Q: What does r²SCAN give for a complex of F at the O position and Ge at the Y position in cubic yttrium oxide (charge +2, on the Y site with 6 O at 2.25 to 2.33 Å, atom: Ge with 4 O at 1.80 to 1.83 Å, part of the defect)?
A: The Ge Bader charge q (ground state) is 2.39 e.

Task: estimate the r²SCAN result for Ge substituting for Ru in amorphous Ru₈₀P₂₀ (mean over sites) (remark: a learned potential made the glass).
Answer: Bader partial charge of germanium 0.29 e, atoms-in-molecules (AIM) volume of Ge 12.9 Å³, magnetic moment on Ge 0 μB and d_min(Ge–X), X = any neighbouring atom 2.49 angstrom

Q: What does r²SCAN give for germanium interstitial in amorphous Ti₄₂Si₈N₅₀ (relaxed from the largest voids, mean over sites) (remark: a learned potential made the glass)?
A: The electrons lost by Ge at its resting site (Bader analysis) is -0.47 e, the Bader volume of Ge at its equilibrium site is 21.3 Å³, the magnetic moment of Ge at rest is 0 μB and the dNN of Ge at its relaxed site is 2.23 angstrom.

Task: estimate the r²SCAN result for diffusion of interstitial Ge in titanium silicon carbide (Ti₃SiC₂) (P6₃/mmc).
Answer: Bader charge of Ge in the lowest-energy configuration -0.99 e, μ(Ge) in the lowest-energy state 0 μB, ΔV_rel (ground state) 10.9 Å³, closest Ge-Ti contact in the lowest-energy structure 2.69 angstrom and closest Ge-Si contact in the lowest-energy structure 3.00 angstrom